DFT results

- As4Hg2SiSn in Fmm2: PET-OMAD-S (machine-learned potential) relative energy E_rel (reference: I-4 ordering) 29.27 meV/atom
- Cd2SnSiAs4 in Fmm2: DFT-PBEsol relative energy E_rel (reference: I-4 ordering) 40.96 meV/atom
- MgCdSi2As4 in Aem2: DFT-PBEsol relative energy E_rel (reference: I-4 ordering) 46.55 meV/atom
- As4GeSnZn2 in Fmm2: DFT (r2SCAN) relative energy E_rel (reference: I-4 ordering) 6.207 meV/atom
- BeP4Si2Zn in Ama2: DFT (r2SCAN) relative energy E_rel (reference: I-4 ordering) 70.91 meV/atom
- Cd4Po2SSe in Ama2: hybrid DFT (HSE06) relative energy E_rel (reference: I-4 ordering) 10.97 meV/atom
- Ag2CuNTe4 in I-42m: WC (remark: doubtful: it includes the strain energy of another functional's geometry) relative energy E_rel (reference: I-4 ordering) 48.26 meV/atom
- scandium silver gallium sulfide (ScAg2GaS4) in C2, C2 site ordering: DFT-PBEsol relative energy E_rel (reference: I-4 ordering) 1.748 meV/atom
- cadmium mercury zinc sulfide (CdHgZn2S4) in Ama2: PBE0-1/3 (remark: doubtful: it includes the strain energy of another functional's geometry) relative energy E_rel (reference: I-4 ordering) 13.03 meV/atom
- CuHg2GaS4 in Ama2: hybrid DFT (HSE06) (remark: doubtful: it includes the strain energy of another functional's geometry) relative energy E_rel (reference: I-4 ordering) 11.63 meV/atom
- AgLiIn2Te4 in Fmm2: DFT (LDA) (remark: doubtful: it includes the strain energy of another functional's geometry) relative energy E_rel (reference: I-4 ordering) 7.798 meV/atom